Simulation summary

Compound & Symmetry & Method & Remark & Result \\
\hline
Sc$_{4}$PdNi$_{2}$Cu & R$\bar{3}$m & PBEsol & without LO-TO splitting & highest zone-center phonon frequency 257 cm-1 \\
Sc$_{2}$HfNbGe$_{2}$ & P$\bar{4}$m2 & LAK & - & density of states within about 0.2 eV of the Fermi level 0.632 states/eV per atom \\